DFT results

| Crystal | Symmetry | Functional | Enthalpy of mixing ΔH_mix from the P3m1 end members MgCdSTe and HgCdSTe [meV atom⁻¹] |
|---|---|---|---|
| Mg₂HgCd₃S₃Te₃ | P31m | r2SCANh | -0.196 |